Computed values

At the r2SCAN level, Fe2Co2PtAu3 (space group P4mm) shows a D(E) averaged from about 0.2 eV below to about 0.2 eV above E_F of 0.466 states/eV per atom, a near-E_F spin polarization of -59.27 % and a highest spin magnetic moment among all atomic sites of 3.288 μ_B.
At the PBE level, B2 CoAl (space group Pm-3m) (+1% biaxial strain in the (110) plane) shows a lowest q = 0 optical phonon frequency ν_opt (minus sign if imaginary) of 306.9 cm-1.
According to PBE, Mg3CdZn2O6 (space group P3m1) has a unit-cell parameter a of 3.343 Å, a lattice parameter c of 16.12 Å, a ρ_calc of 4.386 g/cm3, an average nearest-neighbor distance of 2.010 Å, a shortest Cd–X distance (X in the first shell) of 2.167 Å and a distance from cadmium to the furthest atom in its first coordination sphere of 2.259 Å.
At the PET-OMat-S+D3(BJ) (machine-learned potential) level, RbYOTe (space group Pmm2) (-1.5% (001) biaxial strain) shows a strain-induced change in total energy of 2.382 meV atom⁻¹ and an avg. in-plane stress (+ = tension) of -0.782 GPa.
According to PBE, TaTi3Se8 (space group P-3m1) (+3.6% biaxial strain in the (0001) plane) has a D(E) averaged from about 0.4 eV below to about 0.4 eV above E_F of 0.400 states/eV per atom.
At the PBEsol+D3 level, In2Ga5AlP8 (space group P3m1) (uniaxially strained by +1% along [1-100]) shows a calculated E_g of 0.63 eV.
According to PET-OMat-S (machine-learned potential), hafnium(IV) oxide (HfO2) (space group Pca2_1) (+3% (001) biaxial strain) has a strain-induced change in total energy of 22.65 meV atom⁻¹ and an avg. in-plane stress (+ = tension) of 8.239 GPa.
At the r2SCAN level, Ni4GeSi3 (space group Amm2) (-0.75% biaxial strain in the (001) plane) shows a distance from nickel to the furthest atom in its first coordination sphere of 2.946 Å and an ε_⊥ (normal to the (001) plane) of 0.467 %.
At the PBEsol level, Fe13Pt3 (space group P4/mmm) (on the lattice of Fe13Co3) shows a net magnetic moment μ of 2.08 μB/atom.
According to WC, Eu3STe2 (space group P-3m1) (remark: doubtful) has a D(E) averaged from about 0.2 eV below to about 0.2 eV above E_F of 0.627 states/eV per atom and a near-E_F spin polarization of 85.89 %.
At the MS2 level, WV3O8 (space group C2/m) shows a D(E) averaged from about 0.4 eV below to about 0.4 eV above E_F of 0.264 states/eV per atom, a near-E_F spin polarization of 90.78 % and a highest spin magnetic moment among all atomic sites of 1.624 μ_B.
At the PET-OMat-S (machine-learned potential) level, Cu2In2Bi (space group P3m1) shows a Hill shear modulus of 10.50 GPa, a Hill Young's modulus E_H of 29.72 GPa, a C11 of 73.12 GPa, a C12 of 57.31 GPa, a C13 of 47.96 GPa and a C33 of 73.04 GPa.
According to BLYP, ScLa2InO6 (space group R3) (remark: doubtful: it includes the strain energy of another functional's geometry) has a heat of formation of -3.08 eV atom⁻¹.
According to PBE0@PBE, a free-standing 2D crystal of tungsten(IV) selenide (WSe2) (at the lattice parameters of WS2) has an E_vac − E_VBM of 5.55 eV.
According to LDA, cubic perovskite YAlO3 (space group Pm-3m) has a calculated minimum direct band gap of 3.396 eV.
At the PET-OMAD-S+D3(BJ) (machine-learned potential) level, Al4TeSeS2 (space group P3m1) shows a lowest q = 0 optical phonon frequency ν_opt (minus sign if imaginary) of 27.87 cm-1.